At the LDA level, Sr2RhAg in P4/mmm shows a formation energy per atom of -0.17 eV atom⁻¹.
At the r2SCAN level, Bi1 Na2 O6 Ta1 in #225 (remark: doubtful) shows a computed band gap Eg of 1.48 eV.
According to GW (G₀W₀@HSE06), Al1 O6 Sc3 in #164 has a computed band gap Eg of 5.64 eV.
According to r2SCAN, Pb4 S2 Se1 Te1 in #99 (+3% uniaxial strain along [100]) has an E_strained − E_unstrained of 4.472 meV per atom and an axial stress under uniaxial loading (tensile positive) of 1.607 GPa.
According to MACE-MPA-0 (machine-learned potential), Cr1 Mo2 W1 in #216 has a V/N of 14.8 Å³/atom.
At the r2SCAN+D3(BJ)-ATM level, As7 B1 In6 in #160 shows a V/N of 26.2 Å³/atom.
At the SevenNet-l3i5 (machine-learned potential) level, V8Ir in I4/mmm shows a formation energy per atom of -0.14 eV atom⁻¹.
At the PBEsol+D3(BJ) level, Ca1 Cs1 H4 Rb1 in #107 shows a bulk elastic modulus of 20 GPa.
At the HSE06 level, Ta2Nb3CN4 in P-6m2 (remark: doubtful: it includes the strain energy of another functional's geometry) shows a formation energy per atom of -1.10 eV atom⁻¹.
At the PBEsol level, Cs1 O4 Rb2 Re1 in #82 shows a direction-averaged hole mass mh (harmonic mean) of 3.398 m_e, an arithmetic mean of the Voigt and Reuss shear moduli of 11.88 GPa, an aggregate Young's modulus Y (VRH) of 31.36 GPa, a C11 of 66.71 GPa and a C12 of 25.13 GPa.
According to PBEsol, Al2 In1 Mg3 Y6 in #71 (+1.5% shear strain between [010] and [001]) (remark: without LO-TO splitting) has a top zone-centre optical mode of 253 cm-1.
At the r2SCAN level, Ga1 W3 in #223 shows a bulk elastic modulus of 275 GPa.
At the HSE06 level, Cs2PtCl2Br2 in Pmm2 (-3% biaxial strain in the (001) plane, other dimensions held) shows a minimum optical phonon frequency ω_min at the Γ point (imaginary modes negative) of 49.88 cm-1.
At the PBEsol level, Ag1 Au2 In2 Ni1 in #5 shows a density of states N(E) averaged over approximately EF ± 0.2 eV of 0.447 states/eV per atom.
At the r2SCAN level, HfS in I41md (-2% biaxial strain in the (001) plane) shows a unit cell dimension a of 3.330 Å, a c lattice constant of 12.03 Å, a ρ of 10.48 g/cm³, an average distance from each atom to its closest neighbor of 2.567 Å, a minimum first-shell coordination distance d_min of Hf of 2.567 Å and a maximum first-shell Hf–neighbour separation r_max of 2.592 Å.
According to B3PW91, F6 Li2 Ti1 in #225 has a strong-absorption onset (α = 10 μm⁻¹) of 7.537 eV, a R(589 nm) of 3.980 %, a real part of the complex refractive index at 589 nm of 1.498, an extinction coefficient k at 589 nm of 0.000, a real part of the complex refractive index at 193 nm of 1.721 and an extinction coefficient k at 193 nm of 0.000.